Calculations on Ni3Ir3GeSi2 (space group P-6, No. 174) (-2.25% biaxial strain in the (0001) plane) with GGA-PBE yield an a-axis lattice constant of 5.873 Å, a unit cell dimension c of 3.791 Å, a volumetric mass density of 12.93 g/cm3, a mean nearest-neighbor separation of 2.313 Å, a minimum distance from Ir to its nearest neighbors of 2.401 Å and a longest Ir bond length in the first coordination shell of 2.957 Å.
Calculations on ordered Si1.5Ge0.5C (space group Imm2, No. 44) (-3% biaxial strain in the (001) plane, other dimensions held) with LDA yield a calculated band gap Eg of 0.0 eV.
Calculations on HfTa2TiSi4 (space group Pmmm) (at 10 GPa) with r2SCAN+rVV10 yield an electronic density of states near the Fermi level (within about 0.2 eV) of 0.404 states/eV per atom.
Calculations on Ti2BiNaO6 (space group P4mm, No. 99) with GGA-PBEsol (remark: doubtful) yield a hole eff. mass (directional harmonic avg.) of 0.525 m0.
Calculations on Al2GaSb3 (space group Imm2, No. 44) (+0.75% uniaxial strain along [010]) with MACE-MPA-0 (machine-learned potential) yield a cell volume per atom of 30 A^3/atom.
With GGA-PBEsol, we obtain for Nb4TiCN4 (space group C2/m, No. 12) an electronic density of states near the Fermi level (within about 0.2 eV) of 0.412 states/eV per atom.
With GGA-PBEsol, we obtain for a sheet of NbW2S6 (+2.4% uniaxial strain along a shortest lattice vector) an electronic density of states near the Fermi level (within about 0.2 eV) of 0.312 states/eV per atom.
Measurements on SnO2 (P42/mnm) find a band gap of 3.6 eV (rutile, single crystal). With r2SCAN+D3(BJ), we obtain for tetragonal rutile SnO2 a calculated band gap Eg of 1.2 eV.
Calculations on NiCu2Se3 (space group P-6m2, No. 187) with HSE06 yield a calculated band gap Eg of 0.0 eV.
Calculations on W3GeSi5 (space group Imm2) (+1.6% biaxial strain in the (001) plane, other dimensions held) with WC yield a calculated band gap Eg of 0.0 eV.
With LDA, we obtain for LiCu2P2 (space group I4/mmm) (+1.2% uniaxial strain along [001]) an electronic density of states near the Fermi level (within about 0.2 eV) of 0.180 states/eV per atom, a ΔE vs. the undeformed cell of 1.196 meV atom⁻¹ and a uniaxial stress (tension positive) of 2.262 GPa.
Calculations on HfSSe (space group P-3m1, No. 164) (P-3m1 order with 38% unlike pairs) with MACE-MPA-0+D3(BJ) (machine-learned potential) yield an E − E(P3m1 order, 25% unlike pairs) of -8.134 meV atom⁻¹.
With RPBE, we obtain for NiV2 (space group Fm-3m) a lowest optical phonon frequency at Γ (imaginary shown as negative) of 190.8 cm⁻¹.
Calculations on HfTiO4 (space group P-4m2) with PET-OMat-S (machine-learned potential) yield a cell volume per atom of 11 A^3/atom.
With GGA-PBEsol, we obtain for AgCo (space group P-6m2, No. 187) an a-axis lattice constant of 2.665 Å, a unit cell dimension c of 4.479 Å, a volumetric mass density of 10.05 g/cm3 and a mean nearest-neighbor separation of 2.665 Å.
With GGA-PBE, we obtain for FeRuBi2O6 (space group R3, No. 146) (+3% biaxial strain in the (0001) plane) a magnetic moment per atom of 0.4 μB/atom.